Task: estimate the r²SCAN result for Sr5LaN4 (C2/m) (+0.5% equibiaxial strain in (100)).
Answer: lattice constant a 16.59 Å, lattice constant b 3.816 Å, lattice constant c 7.805 Å, density 4.332 g/cm³, mean distance to the nearest neighbour 2.566 Å and shortest distance from Sr to its first shell of neighbours 2.519 Å

Task: estimate the r²SCAN result for Ta3B2 (P4/mbm) (-1.5% equibiaxial strain in (110)).
Answer: lattice constant a 6.173 Å, lattice constant c 3.243 Å, density 15.17 g/cm³, mean distance to the nearest neighbour 2.228 Å, shortest distance from B to its first shell of neighbours 1.867 Å and longest distance from B to its first shell of neighbours 1.916 Å
Experiment gives unstrained Ta3B2 (D5a, tetragonal, P4/mbm) a density of 15.01 g/cm³. Experiment gives unstrained Ta3B2 (U3Si2 type, P4/mbm) a = 6.184 Å.